First-principles data

MoS$_4$Te$_4$W$_3$ (space group Cm), ultrathin sheet, 2-layer slab
functional: rVV10
cleavage energy: 0.40 J/m2

Mo$_2$S$_7$Se$_3$W$_3$ (space group Cm), ultrathin sheet, layer number N = 1
functional: r²SCAN+D3(BJ)
cleavage energy: 0.46 J/m2

NaOsOCl4 (space group C2/m), sheet, 1 layer
functional: rev-vdW-DF2
remark: doubtful
cleavage energy: 0.22 J/m2

AlCl3 (space group R-3), sheet, 2 layers
functional: PET-OMAD-S+D3(BJ) (machine-learned potential)
cleavage energy: 0.26 J/m2